Calculated properties

RbTlSbF5 in Cmcm / r2SCAN meta-GGA / average Rb Bader charge: 0.91 e / average Tl Bader charge: 0.89 e / average Sb Bader charge: 2.18 e / average F Bader charge: -0.80 e
hexagonal AuCuLa in P-6m2 / r2SCAN meta-GGA / ΔE_f: -0.60 eV per atom
Sr2Pt3AgSn4 in P-4m2 / r2SCAN meta-GGA / ΔE_f: -0.74 eV per atom
monoclinic CrTe4V2 in Cm / r2SCAN meta-GGA / ΔE_f: -0.56 eV per atom
tetragonal BiPd14Y in P4/mmm / r2SCAN meta-GGA / interband imaginary permittivity ε″ at 3 eV: 12 / interband imaginary permittivity ε″ at 5 eV: 6.0
Li2Ag(CO3)2 in P-1 / r2SCAN meta-GGA / magnetic moment per atom: 0.00 μB/atom
triclinic C4H10O in P1 / r2SCAN+rVV10 / mean Bader basin volume V_Bader of C: 8.3 Å^3 / mean Bader basin volume V_Bader of H: 6.1 Å^3 / mean Bader basin volume V_Bader of O: 16.1 Å^3
orthorhombic BaS6Te3 in Cmc21 / r2SCAN+rVV10 / calculated direct gap E_g,dir with spin-orbit coupling included: 0.75 eV